Calculated properties

## wurtzite Al0.67Sc0.33N doped with 16.7% Ga on the cation sites, fully relaxed, single Al24Sc16Ga8N48 SQS
r2SCAN meta-GGA results
remark: the same calculation in HSE06 missed its lab check
calculated bandgap energy (counting any defect levels): 3.8 eV

## monoclinic (P21/c) ZrO2 with Ti on 6.25% of the cation sites, stress-free, one quasi-random Zr30Ti2O64 cell
r2SCAN meta-GGA results
remark: not checked against measurements
calculated bandgap energy (counting any defect levels): 3.4 eV

## polar orthorhombic (Pca21) HfO2 with La on 12.5% of the cation sites, Ce on 6.25% of the cation sites and compensating vacancies on 3.12% of the O sites, stress-free, one quasi-random Hf26La4Ce2O62 cell
HSE06 on r2SCAN+rVV10 geometries results
remark: not checked against measurements; the polar phase is strongly distorted
calculated bandgap energy (counting any defect levels): 3.4 eV

## tetragonal (P42/nmc) HfO2 with In on 6.25% of the cation sites and compensating vacancies on 1.56% of the O sites, clamped to the polar phase's (111) plane at -2% biaxial strain, in its own lowest orientation, one quasi-random Hf30In2O63 cell
r2SCAN meta-GGA results
remark: not checked against measurements; the tetragonal cell is distorted, and is tetragonal only on average
calculated bandgap energy (counting any defect levels): 4.5 eV

## polar orthorhombic (Pca21) ZrO2 with Ti on 6.25% of the cation sites, ε_xx = ε_yy = -3% referred to the polar phase's (001) plane, this phase's own lowest-energy orientation, one SQS realization, Zr30Ti2O64
HSE06 on r2SCAN+rVV10 geometries results
remark: not checked against measurements
calculated bandgap energy (counting any defect levels): 4.8 eV

## layered hexagonal GaN doped with 4.17 cat% B, held flat, pinned to the wurtzite polymorph's (0001) surface mesh, biaxial in-plane strain of 0%, cation disorder from a single Ga46B2N48 SQS
DFT-LDA results
remark: the same calculation in HSE06 missed its lab check
calculated bandgap energy (counting any defect levels): 2.4 eV

## an NbOI2-type monolayer of NbOBr2, at +4% strain along the halogen-bridged axis with the other axis held, relaxed from a polar start
DFT (PBEsol) results
remark: not checked against measurements
calculated bandgap energy: 0.7 eV

## dual cation-doped m-ZrO2 (P21/c) with Gd on 3.12% and Ga on 3.12% of cation sites and charge-compensating vacancies on 1.56% of O sites, fully relaxed, single Zr30GdGaO63 SQS
HSE06 on r2SCAN+rVV10 geometries results
remark: not checked against measurements; 4f levels left out
calculated bandgap energy (counting any defect levels): 5.3 eV

## layered hexagonal (held flat) Al0.75Sc0.25N with Ga on 16.7% of the cation sites, clamped to the wurtzite phase's (0001) plane at 0% biaxial strain, one quasi-random Al28Sc12Ga8N48 cell
r2SCAN+rVV10 results
remark: the same calculation in HSE06 missed its lab check
calculated bandgap energy (counting any defect levels): 2.2 eV

## Hf0.5Zr0.5O2 in the polar orthorhombic Pca2_1 structure with Al replacing 6.25% and Si replacing 3.12% of the cations, charge-balanced by vacancies on 1.56% of the O sites, fully relaxed, single Zr15Hf14Al2SiO63 SQS
HSE06 on r2SCAN+rVV10 geometries results
remark: not checked against measurements; the polar phase is strongly distorted
calculated bandgap energy (counting any defect levels): 5.2 eV

## Pca2₁ Hf0.5Zr0.5O2 with 6.25% Y on cation sites, compensated by vacancies on 1.56% of O sites, (111)-oriented film at -3% epitaxial strain, biaxial, one Hf15Zr15Y2O63 special quasirandom structure, uniform switching through the t-phase
HSE06 on r2SCAN+rVV10 geometries results
calculated bandgap energy (at the transition state): 5.2 eV

## polar orthorhombic (Pca21) HfO2 with Ca on 6.25% of the cation sites and compensating vacancies on 3.12% of the O sites, (001) film at +2% biaxial strain, one quasi-random Hf30Ca2O62 cell
HSE06 on r2SCAN+rVV10 geometries results
remark: not checked against measurements
calculated bandgap energy (counting any defect levels): 5.1 eV